DFT results

Crystal  Symmetry  Functional  Calculated VBM–CBM gap [eV]
PrYO₂  R3̄m, rhombohedral  DFT-HSE06  0.00